cobalt platinum nickel silicide CoPt₂Ni₂Si₄ (P3m1) by r²SCAN+rVV10 → enthalpy of formation -0.30 eV/atom
MnPd4Al5 (P4/mmm) by r2SCAN meta-GGA → density of electronic states g(E) within roughly 0.2 eV on either side of the Fermi level 0.344 states/eV per atom, spin polarisation near the Fermi level -13.14 %, maximum local spin moment 3.442 μB
barium calcium tin selenide Ba₂CaSnSe₄ (P2/m), silver dopant on a tin site, 1/4 substitution by r²SCAN+D3(BJ) (remark: doubtful) → M_tot per cell 0.998 μB
La5As4S (I4/mmm), (110) surface, 6.1 Å film by r2SCAN meta-GGA → mean nearest-neighbour distance 2.960 Å, slab thickness between the outermost nuclei 3.107 Å, shortest nearest-neighbor distance 2.855 Å
strontium chromium arsenide SrCr₂As₂ (I4/mmm), neutral native chromium interstitial, 25-atom supercell by r²SCAN+rVV10 (remark: not the ground state; doubtful) → density of electronic states g(E) within roughly 0.4 eV on either side of the Fermi level 0.578 states/eV per atom, spin polarisation near the Fermi level -1.86 %, M_tot per cell 26.57 μB, maximum local spin moment 2.916 μB
intermetallic Ba₄Mg₃Ag (P4/mmm), (110) surface, thickness t = 8.9 Å by r2SCAN meta-GGA → density of electronic states g(E) within roughly 0.2 eV on either side of the Fermi level 1.098 states/eV per atom
GdFe2B2 (I4/mmm), (100) surface, 5.4 Å film by HISS (remark: doubtful: it includes the strain energy of another functional's geometry) → E_surf 1.94 J/m²
hafnium vanadium carbide Hf₂VC₃ (I4/mmm) by SevenNet-0 (machine-learned potential) → volume per atom 11.5 Å^3/atom
intermetallic FeCo₃Ga₂ (P4/mmm), (101) surface, thickness t = 8.1 Å by HSE06 hybrid DFT (remark: doubtful) → workfunction 4.25 eV
intermetallic Ir₄CuGa₃ (I4/mmm), neutral copper-site vacancy, 32-atom supercell by r2SCAN meta-GGA → average displacement of first-nearest-neighbor atoms away from the defect site -0.033 Å, maximum displacement of a host atom from its unrelaxed position 0.065 Å
intermetallic MgTi₂Rh₃ (P4/mmm), palladium dopant on a rhodium site (next to 4 Mg, 6 Rh and 4 Ti), 1/12 substitution by r²SCAN+SOC → density of electronic states g(E) within roughly 0.4 eV on either side of the Fermi level 0.793 states/eV per atom
intermetallic LuCuIn (P31m), scandium dopant on a lutetium site, 1/9 substitution by optB88-vdW → density of electronic states g(E) within roughly 0.4 eV on either side of the Fermi level 0.434 states/eV per atom
LiAgCdGeSe₃Te (P1) by WC (remark: doubtful: it includes the strain energy of another functional's geometry) → alloy formation enthalpy from the Cm parent compounds Li₂CdGeSe₃Te and Ag₂CdGeSe₃Te -1.440 meV/atom
manganese silver aluminum sulfide Mn₂Ag₂AlS₆ (C2/m), (010) surface, thickness t = 10.1 Å by HSEsol → maximum local spin moment 3.681 μB
YWO4 (C2/c), neutral O vacancy (3-fold site), 24-atom cell, from the pure elements by HSE06 hybrid DFT (remark: doubtful: it includes the strain energy of another functional's geometry) → E_form 4.85 eV
Tl₂ReCl₂Br₄ (C2/m), (001) surface, thickness t = 17.7 Å by HLE16 (remark: not the ground state) → magnetization M 0.33 μB per atom